Calculated properties

gallium(III) arsenide (space group F-43m), Mn_Ga substitutional defect at a 90° Shockley partial with As core, Burgers vector 1/6⟨112⟩, line along ⟨110⟩, glide plane (111), core structure: glide set, with the double-period reconstruction, one defect per 16.0 Å of line
functional: r2SCAN
shortest bond length of Mn at the dislocation core in the -1 charge state: 2.5 angstrom
Löwdin Q(Mn), core site, charge state -1: 1.07 e
local magnetic moment of Mn at the dislocation core, charge state -1 (Hirshfeld partitioning): 4.37 μ_B
separation between the most favourable binding site and the centre of the dislocation core in charge state -1: 0.7 angstrom
excess Voronoi volume of its most stable site in the clean dislocation core, for charge state -1: 3.0 %

molybdenum (space group Im-3m), manganese on the molybdenum site at a pure edge dislocation with Burgers vector along ⟨100⟩, ⟨100⟩(011) slip system, dislocation line along ⟨011⟩, one defect every 8.9 Å along the dislocation
functional: PBEsol
shortest interatomic distance to Mn at the core: 2.42 angstrom
net charge of Mn at the dislocation core from Löwdin population analysis: 0.28 e
core-centre distance of the minimum-energy site: 1.7 angstrom
excess Voronoi volume of its most stable site in the clean dislocation core: -6.2 %